DFT results

With r2SCAN ΔSCF, we obtain for a lithium interstitial next to a substitutional boron dopant in silicon (charge 0, atom: B with 4 Si at 2.09 to 2.13 Å and 1 Li at 2.20 Å, part of the defect) (remark: such values missed their lab check, which had only other elements; one k-point can split like atoms by about 0.3 eV) a B 1s XPS chemical shift vs. B on the Si site (q = -1) of 0.65 eV, an initial-state contribution to the B 1s core-level shift relative to substitutional B on the Si site in charge state -1 of 0.67 eV and a final-state screening term in ΔE_B(B 1s) relative to B_Si(q = -1) of -0.02 eV.

With r2SCAN ΔSCF, we obtain for a missing nitrogen atom in cubic boron nitride (F-43m) (charge -1, atom: B with 3 N at 1.54 to 1.80 Å and 1 B at 2.01 Å, 1.5 Å from the defect) (remark: such values missed their lab check, which had only other elements) a B 1s binding energy shift with respect to the pristine bulk of -1.94 eV, an initial-state B 1s binding-energy shift with respect to the pristine crystal of -1.14 eV and a final-state relaxation contribution to the B 1s BE shift from the perfect-lattice value of -0.80 eV.

Calculations on a B atom (bonded to 3 Cl) of intact adsorbed BCl3 on bare RuAl(110) (coverage 1.00 per nm²) with RPBE ΔSCF on r2SCAN+rVV10 geometries (remark: not checked against measurements; at best metastable, as a reacted form is lower) yield a boron 1s core-electron binding energy shift (ΔCEBE) from B bonded to 3 Cl in gaseous BCl3, after addition of the work function of the surface without adsorbate of -3.66 eV.

With r2SCAN ΔSCF, we obtain for B on Si's site next to C on N's site in β-Si3N4 (P63/m) (charge 0, on the N site with 3 Si at 1.73 Å, atom: B with 3 N at 1.58 to 1.63 Å and 1 C at 1.75 Å, part of the defect) (remark: such values missed their lab check, which had only other elements) a B 1s XPS chemical shift vs. B on the Si site (q = -1) of -0.04 eV, an initial-state contribution to the B 1s core-level shift relative to substitutional B on the Si site in charge state -1 of 0.12 eV and a final-state screening term in ΔE_B(B 1s) relative to B_Si(q = -1) of -0.16 eV.

With r2SCAN ΔSCF, we obtain for a boron interstitial in 4H-silicon carbide (P6_3mc) (4H polytype, charge +1, atom: B with 3 C at 1.74 Å and 6 Si at 2.21 to 2.27 Å, part of the defect) (remark: such values missed their lab check, which had only other elements) a B 1s XPS chemical shift vs. B on the Si site (q = -1) of 1.59 eV, an initial-state contribution to the B 1s core-level shift relative to substitutional B on the Si site in charge state -1 of 1.84 eV and a final-state screening term in ΔE_B(B 1s) relative to B_Si(q = -1) of -0.25 eV.

Calculations on a B atom (in BCl2; bonded to 2 Cl, and to C of the surface) of reacted BCl3 (split into CH3BCl2 (with CH3 from the slab, with no bond to the surface) and Cl (on Si)) on α-cristobalite SiO2 (101) with a trimethylsiloxy grafting density of 2.4 nm⁻² and a surface OH density of 2.4 nm⁻² (at a coverage of 0.61/nm²) with PBEsol ΔSCF on r2SCAN+rVV10 geometries (remark: not checked against measurements; one of several forms of this termination; other products may be lower; less sure, as electrons probably drifted into a level that the hole pulls down) yield a B 1s CLS relative to B coordinated to 3 Cl in an isolated BCl3 molecule of -2.62 eV.

With PBEsol ΔSCF on r2SCAN+rVV10 geometries, we obtain for a B atom (bonded to 3 F, and to O of the surface) of intact adsorbed BF3 on amorphous InGaZnO4 surface with OH at an areal density of 6.9 nm⁻² (at a coverage of 0.86/nm²) (remark: not checked against measurements; one small patch, and a learned potential made the glass; the surface is metastable, as it has a lower form; partly dissociated, with a bond stretched by over 18%; a bond of the surface opens) a B 1s CLS relative to B coordinated to 3 F in an isolated BF3 molecule of -4.07 eV.

Calculations on a B atom (in B2H5; bonded to 3 H and B, and to O of the surface) of the adsorbed product of the step O-H* + B2H6 → O-B2H5* + H2 on hydroxylated α-Al2O3(0001) termination with 15.3 μ-OH/nm² (at a coverage of 0.73/nm²) with r2SCAN ΔSCF on r2SCAN+rVV10 geometries (remark: not checked against measurements; the product may have lower forms) yield a B 1s core-level shift (CLS) from the line of B with bonds to 4 H and to B in gas-phase B2H6 of -0.94 eV, a ΔBE_initial-state(B 1s) vs. B bonded to 4 H and B in B2H6(g) of 0.27 eV and a B 1s final-state shift vs. B with 4 H and one B as nearest neighbors in B2H6 vapor of -1.21 eV.